[r²SCAN] amorphous In-Ga oxide (In:Ga = 1:5), O atom (of a hydroxyl; neighbours Ga at 1.87 Å (which has 5 O), In at 2.19 Å (6 O); H at 1.040 Å; 1.04 Å from the defect) at interstitial H (charge +1; as a hydroxyl; nearest metals Ga at 2.3 Å, Ga at 2.5 Å, In at 2.5 Å, Ga at 2.6 Å and Ga at 3.0 Å) (remark: such values missed their lab check; a learned potential made the glass; the sign means little, as η is near 1): C_Q(¹⁷O) = -3.17 MHz, ηQ = 0.89